formula & space group & system & functional & remark & result \\
\hline
Cd4As3P5 & P1, #1 & - & PBEsol & - & hole eff. mass (directional harmonic avg.) 0.590 m₀; enthalpy of mixing ΔH_mix from the Pna21 end members CdP2 and CdAs2 20.65 meV per atom \\
VInCsCl6 & P312, #149 & - & r2SCAN & not the ground state; doubtful & hole eff. mass (directional harmonic avg.) 7.559 m₀ \\
HgCdMg3SeTe4 & P1, #1 & - & GLLB-SC & - & hole eff. mass (directional harmonic avg.) 0.420 m₀ \\
NaFrS & Cmcm, #63 & - & PBEsol & - & hole eff. mass (directional harmonic avg.) 1.109 m₀ \\
Al3As2Sb & P63mc & - & HLE16 & - & hole eff. mass (directional harmonic avg.) 0.289 m₀ \\
Y2O2BrI & P4mm & - & r2SCAN+D3(BJ)-ATM & doubtful & hole eff. mass (directional harmonic avg.) 0.729 m₀ \\
CdSiSbAs & I212121 & - & mBEEF & - & hole eff. mass (directional harmonic avg.) 0.127 m₀; enthalpy of mixing ΔH_mix from the I-42d end members CdSiAs2 and CdSiSb2 26.24 meV per atom \\
Cs2KMoCl6 & Fm-3m & - & revTPSS & - & hole eff. mass (directional harmonic avg.) 3.540 m₀; highest spin moment of any atom 2.420 μ_B \\
InSrClBr2 & P21/m, #11 & - & PBEsol & - & hole eff. mass (directional harmonic avg.) 4.148 m₀; Voigt–Reuss–Hill shear modulus 6.77 GPa; Young's modulus (Voigt–Reuss–Hill average) 17.44 GPa; νH 0.287; longitudinal wave speed cL in a polycrystal 2.358 km s⁻¹ \\
WMoAg4O8 & F-43m, #216 & - & r2SCAN & - & hole eff. mass (directional harmonic avg.) 2.402 m₀ \\
HfTlS2Cl & P21/m, #11 & - & HSE06 & doubtful & hole eff. mass (directional harmonic avg.) 0.889 m₀ \\
CoI3 & R-3, #148 & ultrathin sheet, 3 layers & PBEsol & - & hole eff. mass (directional harmonic avg.) 4.241 m₀ \\